{"compound": "Ca2SnS4", "space_group": "Pbam", "measured": "Ca2SnS4 (orthorhombic): band gap = 2.32 eV", "method": "DFT-HSE06", "computed widest gap near the Fermi level [eV]": 1.715, "computed gap between filled and empty levels [eV]": 1.715}
{"compound": "ordered Mg0.5Hg0.5SiAs2", "space_group": "I-4", "method": "DFT-r2SCAN", "computed widest gap near the Fermi level [eV]": 1.137, "computed gap between filled and empty levels [eV]": 1.137}
{"compound": "RbMgBi", "space_group": "P4/nmm", "system": "Bi-site Se, substitution level 1/8", "method": "DFT-HSE06", "computed widest gap near the Fermi level [eV]": 0.708, "computed gap between filled and empty levels [eV]": 0.000}
{"compound": "ordered AlAs0.5Sb0.5", "space_group": "I-42d", "method": "DFT-HSE06", "computed widest gap near the Fermi level [eV]": 1.901, "computed gap between filled and empty levels [eV]": 1.901}
{"compound": "AlVO4 (aluminium vanadate)", "space_group": "P2/c", "method": "DFT-HSE06", "computed widest gap near the Fermi level [eV]": 2.918, "computed gap between filled and empty levels [eV]": 2.918}
{"compound": "ordered PbS0.625Se0.375", "space_group": "Cm", "method": "PBE0", "computed widest gap near the Fermi level [eV]": 1.357, "computed gap between filled and empty levels [eV]": 1.357}
{"compound": "ordered Hf0.2Zr0.8Se2", "space_group": "C2/m", "system": "Se-site P (site 3 of 5), substitution level 1/30", "method": "HSE06+D3(BJ)", "computed widest gap near the Fermi level [eV]": 0.846, "computed gap between filled and empty levels [eV]": 0.000}
{"compound": "KCN6O2", "space_group": "P-1", "system": "B substituting for C, 1 in 4", "method": "DFT-HSE06", "computed widest gap near the Fermi level [eV]": 2.389, "computed gap between filled and empty levels [eV]": 1.646, "net spin moment of the cell [μB]": 1, "largest spin moment on one atom [μB]": 0.185}